Calculated properties

Compound  Case  Method  Remark  Initial-state ΔBE(O 1s) vs. the O mean in the defect-free film [eV]  Initial-state oxygen 1s core-electron binding energy minus that of the same atom without the defect [eV]
amorphous In-Ga-Zn oxide (In:Ga:Zn = 3:1:1)  O atom (bonded to 1 In, 1 Ga and 2 Zn; 3.80 Å from the defect) at interstitial H (charge -1; as a hydroxyl; nearest metals Zn at 2.3 Å, In at 2.4 Å, In at 2.5 Å, In at 3.0 Å and In at 3.2 Å)  r²SCAN  not checked against measurements; a learned potential made the glass; it may ionize in a larger cell; metals trap two of the electrons, and in HSE06 such forms are almost never as stable as charge +1; without the cell's charged background, about 0.2 eV higher per unit of positive charge; with the core hole its sign may differ  0.15  0.31
amorphous InGaZnO4 (cooled at 3 K/ps)  O atom (bonded to 3 In and 1 Zn; 3.86 Å from the defect) at interstitial H (charge +1; as a hydroxyl; nearest metals Ga at 2.4 Å, Zn at 2.5 Å, In at 2.6 Å, In at 3.1 Å and Zn at 3.1 Å)  r²SCAN  not checked against measurements; a learned potential made the glass; without the cell's charged background, about 0.2 eV higher per unit of positive charge; with the core hole its sign may differ  -0.24  0.18
amorphous oxide with a metal composition of In:Ga:Zn = 1:1:2  O atom (bonded to 1 Ga and 3 Zn; 2.98 Å from the defect) at an O vacancy (charge 0; the missing O was bonded to 1 Ga and 3 Zn; nearest metals Ga at 1.4 Å, Zn at 1.7 Å, Zn at 1.7 Å, Zn at 2.3 Å and Zn at 3.3 Å)  r²SCAN  not checked against measurements; a learned potential made the glass; with the core hole its sign may differ  0.61  0.07
amorphous oxide with a metal composition of In:Ga:Zn = 10:1:1  O atom (neighbours Zn at 1.92 Å (which has 4 O), In at 2.05 Å (5 O), In at 2.15 Å (6 O); 3.11 Å from the defect) at an O vacancy holding two H (charge 0; as two H on metals; the missing O was bonded to 2 Ga and 1 Zn; nearest metals Ga at 1.6 Å, Ga at 2.1 Å, Zn at 2.1 Å, Ga at 3.2 Å and In at 3.5 Å)  r²SCAN  not checked against measurements; a learned potential made the glass; includes a lasting rearrangement of the glass; with the core hole its sign may differ  -0.34  -0.76
amorphous In-Ga-Zn oxide (In:Ga:Zn = 3:2:1)  O atom (bonded to 3 In; 2.05 Å from the defect) at interstitial H (charge +1; as a hydroxyl; nearest metals Zn at 2.3 Å, In at 2.4 Å, In at 2.6 Å, In at 2.7 Å and In at 3.5 Å)  r²SCAN  not checked against measurements; a learned potential made the glass; without the cell's charged background, about 0.2 eV higher per unit of positive charge; with the core hole its sign may differ  0.18  0.32
In-Ga-O in the amorphous phase (In:Ga at. ratio 1:2)  O atom (bonded to 3 Ga; 3.55 Å from the defect) at interstitial H (charge -1; as a hydroxyl; nearest metals Ga at 2.4 Å, In at 2.7 Å, Ga at 2.8 Å, Ga at 3.1 Å and Ga at 3.2 Å)  r²SCAN  not checked against measurements; a learned potential made the glass; metals trap two of the electrons, and in HSE06 such forms are almost never as stable as charge +1; includes a lasting rearrangement of the glass; without the cell's charged background, about 0.2 eV higher per unit of positive charge; with the core hole its sign may differ  0.09  -0.13
amorphous oxide with a metal composition of In:Ga:Zn = 2:1:3  O atom (neighbours Ga at 1.85 Å (which has 4 O), Zn at 2.06 Å (3 O), In at 2.12 Å (5 O), Zn at 2.16 Å (4 O); 2.47 Å from the defect) at an O vacancy (charge 0; the missing O was bonded to 1 Ga and 2 Zn; nearest metals Ga at 1.4 Å, Zn at 1.5 Å, Zn at 2.1 Å, Zn at 3.1 Å and In at 3.5 Å)  r²SCAN  not checked against measurements; a learned potential made the glass; with the core hole its sign may differ  0.25  0.62
Ga2O3 in the amorphous state  O atom (bonded to 3 Ga; 3.90 Å from the defect) at interstitial H (charge -1; as a hydroxyl; nearest metals Ga at 2.3 Å, Ga at 2.5 Å, Ga at 2.7 Å, Ga at 2.8 Å and Ga at 3.0 Å)  r²SCAN  not checked against measurements; a learned potential made the glass; metals trap two of the electrons; includes a lasting rearrangement of the glass; without the cell's charged background, about 0.2 eV higher per unit of positive charge; with the core hole its sign may differ  0.78  0.20
amorphous oxide with a metal composition of In:Ga:Zn = 2:1:2  O atom (bonded to 1 In and 2 Ga; 1.97 Å from the defect) at interstitial H (charge +1; as a hydroxyl; nearest metals Zn at 2.5 Å, Zn at 2.5 Å, Ga at 2.5 Å, In at 2.7 Å and In at 3.2 Å)  r²SCAN  not checked against measurements; a learned potential made the glass; without the cell's charged background, about 0.2 eV higher per unit of positive charge; with the core hole its sign may differ  0.10  0.22
amorphous In-Zn oxide (In:Zn = 5:1)  O atom (bonded to 4 In; 3.63 Å from the defect) at an O vacancy holding two H (charge +2; as one H on metal and a hydroxyl; the missing O was bonded to 3 In; nearest metals In at 2.0 Å, In at 2.3 Å, In at 2.7 Å, Zn at 2.8 Å and In at 3.5 Å)  r²SCAN  not checked against measurements; a learned potential made the glass; without the cell's charged background, about 0.2 eV higher per unit of positive charge; with the core hole its sign may differ  0.26  0.15
Ga-Zn-O in the amorphous phase (Ga:Zn at. ratio 2:1)  O atom (bonded to 2 Ga and 1 Zn; 3.21 Å from the defect) at interstitial H (charge +1; as a hydroxyl; nearest metals Ga at 2.4 Å, Ga at 2.4 Å, Ga at 2.6 Å, Ga at 2.9 Å and Ga at 2.9 Å)  r²SCAN  not checked against measurements; a learned potential made the glass; includes a lasting rearrangement of the glass; without the cell's charged background, about 0.2 eV higher per unit of positive charge; with the core hole its sign may differ  -0.45  -0.15
In-Zn-O in the amorphous phase (In:Zn at. ratio 1:5)  O atom (bonded to 1 In and 3 Zn; to 2 In and 2 Zn without the defect; 2.80 Å from the defect) at an O vacancy holding one H (charge -1; as H on metal; the missing O was bonded to 2 In and 1 Zn; nearest metals In at 1.7 Å, Zn at 1.8 Å, In at 2.6 Å, Zn at 2.8 Å and In at 3.0 Å)  r²SCAN  not checked against measurements; a learned potential made the glass; it may ionize in a larger cell; metals trap two of the electrons, and in HSE06 such forms are almost never as stable as charge +1; without the cell's charged background, about 0.2 eV higher per unit of positive charge; with the core hole its sign may differ  -0.45  -0.04
In-Ga-O in the amorphous phase (In:Ga at. ratio 2:1)  O atom (bonded to 2 In and 1 Ga; 2.54 Å from the defect) at an O vacancy holding two H (charge 0; as two H on metals; the missing O was bonded to 2 In and 2 Ga; nearest metals Ga at 2.0 Å, Ga at 2.0 Å, In at 2.6 Å, In at 2.6 Å and Ga at 3.5 Å)  r²SCAN  not checked against measurements; a learned potential made the glass; with the core hole its sign may differ  0.10  0.09
In-Ga-O in the amorphous phase (In:Ga at. ratio 3:1)  O atom (bonded to 3 In; 2.96 Å from the defect) at an O vacancy (charge +2; the missing O was bonded to 3 In and 1 Ga; nearest metals In at 2.1 Å, In at 2.2 Å, In at 2.6 Å, Ga at 2.6 Å and In at 3.6 Å)  r²SCAN  not checked against measurements; a learned potential made the glass; without the cell's charged background, about 0.2 eV higher per unit of positive charge; with the core hole its sign may differ  0.15  0.39
amorphous oxide with a metal composition of In:Ga:Zn = 1:3:2  O atom (bonded to 2 Ga and 1 Zn; to 3 Ga and 1 Zn without the defect; 2.89 Å from the defect) at interstitial H (charge +1; as a hydroxyl; nearest metals Zn at 2.2 Å, Zn at 2.4 Å, In at 2.6 Å, Zn at 2.6 Å and Ga at 2.9 Å)  r²SCAN  not checked against measurements; a learned potential made the glass; without the cell's charged background, about 0.2 eV higher per unit of positive charge; with the core hole its sign may differ  -0.01  0.22
amorphous oxide with a metal composition of In:Ga:Zn = 2:3:1  O atom (bonded to 1 In and 2 Ga; 3.58 Å from the defect) at interstitial H (charge +1; as a hydroxyl; nearest metals Ga at 2.4 Å, Ga at 2.7 Å, Ga at 2.7 Å, Ga at 3.4 Å and In at 3.5 Å)  r²SCAN  not checked against measurements; a learned potential made the glass; without the cell's charged background, about 0.2 eV higher per unit of positive charge; with the core hole its sign may differ  -0.17  0.06